Simulation summary

Crystal & Symmetry & Theory & Result \\
\hline
Li$_{2}$ZrN$_{2}$ & No. 164 & DFT-r2SCAN & CBM effective mass 0.82 mₑ \\
Hf5TaSi4 & P4/m & DFT-r2SCAN & bulk modulus B 162 GPa \\
YCu$_{3}$Pt$_{4}$O$_{12}$ & No. 204 & r2SCAN+U & V$_{zz}$(Y) 0.00 ×10²¹ V/m²; V$_{zz}$(Cu) -4.40 ×10²¹ V/m²; asymmetry parameter of the electric field gradient at Cu 0.86; Cu quadrupolar coupling magnitude 23.4 MHz; maximum copper nuclear quadrupole resonance (NQR) frequency 13.1 MHz; V$_{zz}$(O) -12.9 ×10²¹ V/m² \\
C11H16O5 & P-1 & r2SCAN+SOC & magnitude of the valence-band spin splitting 0.00 meV; spin-splitting parameter α of the valence band 0.00 eV Å; spin-splitting energy ΔE (CB) 0.00 meV; conduction-band spin-splitting coefficient α 0.00 eV Å \\
ordered Ga$_{0.6}$Al$_{0.4}$ & No. 2 & DFT-r2SCAN & shear modulus of elasticity 13.1 GPa; modulus of elasticity 37.0 GPa; ν 0.41; crystal density 5.15 g/cm^3; modulus of hydrostatic compression 67.8 GPa; universal elastic anisotropy index 0.81 \\
Rb$_{2}$BaPu$_{3}$O$_{12}$ & No. 166 & r2SCAN shifted to the HSE06 gap & photon energy at which the direct absorption coefficient reaches 1 μm⁻¹ 2.83 eV; calculated absorption onset relative to the band gap 0.02 eV; photon energy at which the direct absorption coefficient reaches 10 μm⁻¹ 2.84 eV; direct contribution to the absorption coefficient at 589 nm 0.00 per μm; ideal solar cell efficiency η (thickness L = 0.5 μm, direct absorption) 6.4 % \\
RbK2LaCl6 & R3 & r2SCAN+rVV10 & splitting of the top two valence bands 0.00 eV \\
YMgSn$_{2}$ & No. 121 & DFT-r2SCAN & V/N 25.0 Å^3/atom \\
Rb6NpO6 & R-3 & DFT-r2SCAN & VB1–VB2 splitting in the spin channel of the VBM 0.88 eV; absolute VBM↑–VBM↓ separation 0.83 eV \\
PdZr$_{3}$S$_{6}$ & No. 148 & DFT-r2SCAN & C$_{15}$ -6.8 GPa \\
ThIrGa & No. 189 & DFT-r2SCAN & reflectance (λ = 450 nm) 50 %; reflectance (λ = 550 nm) 46 %; reflectance (λ = 633 nm) 52 %; reflectance (λ = 650 nm) 53 % \\
LiBi(BO3)2 & R-3 & r2SCAN+SOC & magnitude of the valence-band spin splitting 0.00 meV; spin-splitting parameter α of the valence band 0.00 eV Å; spin-splitting energy ΔE (CB) 0.00 meV; conduction-band spin-splitting coefficient α 0.00 eV Å \\